Calculated properties

| Crystal | Case | Theory | Remark | Result |
|---|---|---|---|---|
| α-cristobalite SiO₂ (101) with a trimethylsiloxy grafting density of 2.4 nm⁻² and a surface OH density of 2.4 nm⁻² | C atom (bonded to 3 H and Al; one of 2 alike) of intact adsorbed AlHMe2, surface concentration Γ = 0.61 nm⁻² | HSE06 ΔSCF on r2SCAN+rVV10 geometries | not checked against measurements; one of several forms of this termination | core-level C 1s binding-energy shift (relative to C bonded to 3 H and Al in gaseous AlHMe2) -1.84 eV |
| bare GaN(10-10) | Cl atom (bonded to Cl, and to Ga of the surface) of intact adsorbed Cl2, coverage 1.01 per nm² | r2SCAN+rVV10 | at best metastable, as a reacted form is lower | bond distance R(Cl–Cl) 2.21 Å; adsorbate–surface Cl–Ga bond length 2.34 Å; height relative to the topmost heavy atom of the surface before adsorption 2.0 Å |